SG4 run on ordered TiSi1.25Ge0.75 (Cm, no. 8) finished: theoretical band gap = 0.00 eV
evGW0@r2SCAN run on Cs2Bi2O5 (P1, no. 1) finished: theoretical band gap = 3.09 eV
HISS run on LiNbIrAl (F-43m, no. 216), (110) surface, film thickness 8.6 Å finished: theoretical band gap = 0.00 eV
HSE12 run on Cs2KCrBr6 (Fm-3m, no. 225), (110) surface, film thickness 11.8 Å finished: theoretical band gap = 3.05 eV
PBEsol run on Cu2ZnCl4 (I-42m, no. 121), (101) surface, film thickness 9.5 Å finished: theoretical band gap = 1.91 eV
HISS+SOC run on Ti3Zn2Ga (P4/mmm, no. 123), (110) surface, film thickness 4.0 Å finished: theoretical band gap = 0.00 eV
N12-SX run on Cd3Hg2SeTe4 (R3m), (11-20) surface, 4.5 Å film finished: theoretical band gap = 2.36 eV
HISS run on Ni8InSn2 (Immm), (001) surface, 5.5 Å film finished: theoretical band gap = 0.00 eV